When a sulfur substitutional on carbon neighboring a silicon monovacancy in 4H-carborundum (P63mc) (4H polytype, charge -1, spin 1/2, on the hexagonal site of C and the quasi-cubic site of Si, about C1 symmetry, nucleus: S with 3 Si at 2.16 to 2.18 Å, part of the defect, 3.02 Å from the atom with the most spin) is calculated with DD-PBE0 on HSE06 geometries, the quadrupole coupling eQVzz/h of ³³S is 12.0 MHz and the net spin on the atom (in its Voronoi cell) is 0.021 electrons.

When a carbon substitutional on nitrogen neighboring a sulfur substitutional on nitrogen in BN (boron nitride) (F-43m) (charge +1, spin 1/2, about Cs symmetry, nucleus: S with 4 B at 1.79 to 1.81 Å, part of the defect, 2.5 Å from the atom with the most spin) is calculated with r²SCAN on HSE06 geometries, the quadrupole coupling eQVzz/h of ³³S is -6.04 MHz and the net spin on the atom (in its Voronoi cell) is 0.086 electrons.

When a sulfur substitutional on oxygen in monoclinic zirconium(IV) oxide (charge +3, spin 1/2, on the O site with 3 Zr at a mean 2.09 Å, about C1 symmetry, nucleus: S with 1 O at 1.64 Å and 4 Zr at 2.52 to 3.09 Å, part of the defect and with the most spin) is calculated with HSE06 hybrid DFT (remark: this charge is never the stable one; the sign means little, as η is near 1), the quadrupole coupling eQVzz/h of ³³S is 45.3 MHz and the field-gradient asymmetry η is 0.95.

We ran DD-PBE0 on HSE06 geometries on a sulfur substitutional on oxygen in monoclinic gallium sesquioxide (charge +1, spin 1/2, on the O site with 3 Ga at a mean 1.91 Å, about C1 symmetry, nucleus: S with 3 Ga at 2.22 to 2.46 Å and 1 O at 2.54 Å, part of the defect and with the most spin) (remark: this charge is never the stable one) and found that its quadrupole coupling eQVzz/h of ³³S is -32.5 MHz and its net spin on the atom (in its Voronoi cell) is 0.570 electrons.